Calculated properties

rhombohedral CdPb6STe6 [R3m]
functional: WC
calculated direct gap E_g,dir: 0.673 eV

orthorhombic Ni2Sc2Zn [Immm], under 2 GPa pressure
functional: DFT (r2SCAN)
calculated energy band gap: 0.00 eV

monoclinic As3Mn4P [Pm], +2.4% axial strain in the [001] direction
functional: MACE-MPA-0 (machine-learned potential)
atomic volume: 13.8 Å³/atom

hexagonal Al3PtTi2 [P6_3/mmc], +2% isotropic strain within the (0001) plane
functional: DFT (PBEsol)
remark: doubtful
magnetic moment: 0.14 μB per atom

trigonal NSc6 [P-31m], with the lattice vectors of Sc6O
functional: TASK
N(E) within ~0.2 eV of E_F: 1.421 states/eV per atom

Nb4Al [Fmmm], +1.5% uniaxial strain along [001]
functional: optB88-vdW
N(E) within ~0.2 eV of E_F: 1.007 states/eV per atom

orthorhombic Fe13Ga3 [Amm2]
functional: DFT (r2SCAN)
atomic volume: 12.1 Å³/atom

orthorhombic MoN2Ti [Pmm2]
functional: PET-MAD-S 1.6 (machine-learned potential)
bulk modulus: 250 GPa

orthorhombic FeMnNiPt [Pmmm]
functional: PET-OMat-S (machine-learned potential)
atomic volume: 11.9 Å³/atom

trigonal CoRh5 [P-3m1], -0.5% isotropic strain within the (0001) plane
functional: DFT (PBEsol)
lattice parameter a: 2.640 angstrom
c-axis lattice parameter: 12.90 angstrom
mass density: 12.23 g/cm3
mean nearest-neighbour distance: 2.595 angstrom
shortest bond length from Rh to its first coordination sphere: 2.550 angstrom
maximum first-shell Rh–neighbour separation r_max: 2.689 angstrom

orthorhombic Co5Mo2Ni4W [Pmm2]
functional: v2-sregTM
N(E) within ~0.4 eV of E_F: 1.137 states/eV per atom

tetragonal Lu3Ni2Pd [P4/mmm], (100) in-plane biaxial strain of +2%, no out-of-plane cell relaxation
functional: MS0
calculated energy band gap: 0.00 eV